Computed values

| compound | space group | case | functional | remark | result |
|---|---|---|---|---|---|
| HfZrO4 | Pmma | neutral Li interstitial, 24-atom cell | PBEsol | - | largest atomic shift in the host crystal 0.329 angstrom |
| BN | - | Ge_B in a sheet, 1 in 16 | LDA | doubtful | valence band maximum below the vacuum level 5.43 eV |
| ferroelectric orthorhombic HfO2 | - | (100)-oriented surface, 10.4 Å film | PBE | - | valence band maximum below the vacuum level 6.95 eV |
| NbTaO5 | No. 31 | (100)-oriented surface, 9.6 Å film | r2SCAN | - | electron affinity (EA) 4.04 eV |